{"formula": "NiAuSn6", "sg": "#148", "case": "(11-20) surface, t_film = 12.7 Å", "xc": "GGA-PBEsol", "E_surf [J/m2]": 0.62}
{"formula": "cubic perovskite SrSiO3", "case": "neutral antisite strontium on the silicon sublattice, 40 atoms per supercell", "xc": "GGA-PBEsol", "remark": "doubtful: the moment doesn't fit the electron count, so bands are partly filled on this k-mesh", "net μ_spin per cell [μ_B]": 1.326, "largest single-site spin moment (m_max) [μ_B]": 0.066}
{"formula": "CoI3", "sg": "#148", "case": "nanosheet, 1-layer", "xc": "r2SCAN+rVV10", "remark": "doubtful", "electron effective mass m* [m_e]": 7.11}
{"formula": "Y2LuAlO6", "sg": "#148", "case": "neutral hydrogen at an interstitial site, 30 atoms per supercell", "xc": "GGA-PBEsol", "net μ_spin per cell [μ_B]": 0.938, "largest single-site spin moment (m_max) [μ_B]": 0.113}
{"formula": "La4RhGa3", "sg": "#25", "case": "neutral rhodium vacancy, 32 atoms per supercell", "xc": "GGA-PBEsol", "DOS near E_F (about ±0.4 eV) [states/eV per atom]": 1.031}
{"formula": "ZrNbCN", "sg": "#156", "case": "neutral nitrogen interstitial, 36-atom cell, chemical potentials of the pure elements", "xc": "r²SCAN", "defect formation enthalpy ΔH_f [eV]": 2.83}
{"formula": "Fe2Ir", "sg": "#12", "case": "(110) surface, t_film = 7.9 Å", "xc": "HISS", "calculated E_gap [eV]": 0.00}
{"formula": "In6AlP2As5", "sg": "R3m", "case": "Si substituting for As (site 5 of 5), 6.67% Si", "xc": "LDA", "calculated energy gap between occupied and unoccupied states [eV]": 0.000}
{"formula": "VMnFeGa", "sg": "#216", "xc": "GGA-PBEsol", "c12 [GPa]": 176.3, "c44 [GPa]": 143.8, "largest single-site spin moment (m_max) [μ_B]": 0.806, "Poisson's ratio (Hill)": 0.285, "longitudinal sound velocity v_l (polycrystalline) [km s⁻¹]": 6.848, "S-wave velocity of the polycrystalline material [km s⁻¹]": 3.757}
{"formula": "Y5Ge3", "sg": "P63/mcm", "case": "Bi substituting for Y (8-fold site), 1 in 20", "xc": "GGA-PBEsol", "DOS near E_F (about ±0.4 eV) [states/eV per atom]": 0.662}
{"formula": "Ca6NiAs2", "sg": "#189", "case": "(10-10) surface, t_film = 20.4 Å", "xc": "HSE", "DOS near E_F (about ±0.2 eV) [states/eV per atom]": 0.380}
{"formula": "C15 Laves phase TaV2", "case": "platinum at the vanadium position, substitution level 1/16", "xc": "r²SCAN", "DOS near E_F (about ±0.4 eV) [states/eV per atom]": 0.676}
{"formula": "Ta2NbW4", "sg": "#8", "case": "neutral antisite niobium on the tantalum sublattice (14-fold site), 28-atom cell, chemical potentials of the pure elements", "xc": "r²SCAN", "defect formation enthalpy ΔH_f [eV]": 0.03}
{"formula": "Rb2HOBr", "sg": "#11", "case": "(010) surface, t_film = 4.4 Å", "xc": "HSE", "VBM depth below vacuum [eV]": 5.78}
{"formula": "LaY4Ag", "sg": "#123", "case": "palladium at the silver position, substitution level 1/4", "xc": "r²SCAN", "DOS near E_F (about ±0.4 eV) [states/eV per atom]": 1.369}
{"formula": "Rb2CaNiF6", "sg": "Fm-3m", "xc": "BEEF-vdW", "remark": "doubtful", "calculated widest gap in the density of states around E_F [eV]": 2.533}
{"formula": "Fe6AlSi5", "sg": "#71", "case": "(001) surface, t_film = 5.8 Å", "xc": "GGA-PBEsol", "workfunction [eV]": 5.01}
{"formula": "Ta7Ir", "sg": "#200", "case": "neutral antisite tantalum on the iridium sublattice, supercell size: 32 atoms, chemical potential limit: Ir-rich", "xc": "r²SCAN", "defect formation enthalpy ΔH_f [eV]": 2.75}
{"formula": "Ga5PAs2Sb2", "sg": "#119", "case": "neutral antisite phosphorus on the arsenic sublattice, 30 atoms per supercell", "xc": "r²SCAN", "mean outward relaxation of the nearest neighbours around the defect [angstrom]": -0.066, "maximum atomic displacement in the host lattice [angstrom]": 0.071}
{"formula": "Ba2La2CuAgO8", "sg": "#38", "xc": "r²SCAN", "mean nearest-neighbour (NN) distance of silver for a coordination number of 6 [angstrom]": 2.144}
{"formula": "Be2Si2NAs3", "sg": "#5", "xc": "HSE", "volume [A^3/atom]": 15.4}
{"formula": "HfRhSn", "sg": "#190", "case": "neutral rhodium vacancy (10-fold site), 36 atoms per supercell", "xc": "AM05", "DOS near E_F (about ±0.4 eV) [states/eV per atom]": 0.389}
{"formula": "LaYSi2O7", "sg": "#5", "xc": "r²SCAN", "E_f [eV atom⁻¹]": -3.52}
{"formula": "Sr2GeTe4", "sg": "#40", "case": "antimony at the tellurium position (site 3 of 3), substitution level 1/16", "xc": "r2SCAN+SOC", "remark": "doubtful: it includes the strain energy of another functional's geometry", "substitution energy E_sub [eV]": 1.78}
{"formula": "BaSiGe", "sg": "#198", "xc": "r²SCAN", "E_f [eV atom⁻¹]": -0.50}
{"formula": "Y2Ni2Sn", "sg": "#127", "xc": "MS-B86bl", "remark": "doubtful: it includes the strain energy of another functional's geometry", "E_f [eV atom⁻¹]": -0.60}
{"formula": "Nb2V2C3", "sg": "R3m", "case": "Ta substituting for Nb (6-fold site), 1 in 8", "xc": "GGA-PBEsol", "DOS near E_F (about ±0.4 eV) [states/eV per atom]": 0.581}
{"formula": "BaCoTe2O8", "sg": "C2/m", "case": "(100) surface, 12.7 Å film", "xc": "r2SCAN+rVV10", "conduction band minimum below the vacuum level [eV]": 4.99}
{"formula": "Zr8CN2", "sg": "#12", "case": "(001) surface, t_film = 9.7 Å", "xc": "vdW-DF2", "remark": "doubtful: it includes the strain energy of another functional's geometry", "E_surf [J/m2]": 1.51}
{"formula": "Zr4SnC2Se", "sg": "#187", "xc": "HSE", "calculated E_gap [eV]": 0.00}
{"formula": "YZrZn", "sg": "#63", "case": "neutral argon at an interstitial site, 36-atom cell, chemical potentials of the pure elements", "xc": "r²SCAN", "defect formation enthalpy ΔH_f [eV]": 4.94}
{"formula": "Hf4Zr3Ti", "sg": "Pmn21", "case": "Na substituting for Zr (site 1 of 2), 1 in 12", "xc": "r²SCAN", "DOS near E_F (about ±0.4 eV) [states/eV per atom]": 0.938}